Calculated properties

Formula	Symmetry	Method	Result
K2In2GeO6	C2/m	r2SCAN shifted to the HSE06 gap	refractive index at 589 nm (perpendicular to the ab plane) 1.76; refractive index at 589 nm (along b) 1.85; refractive index at 589 nm (along a) 1.85
C15H8F3NO2	Cc	r2SCAN+rVV10 shifted to the HSE06 gap	refractive index at 589 nm (along c) 1.61; refractive index at 589 nm (along b) 1.87; refractive index at 589 nm (perpendicular to the bc plane) 1.98